Computed values

[r2SCANh] Sr23CuW7ReO48 [P1]: ΔE_f = -2.87 eV atom⁻¹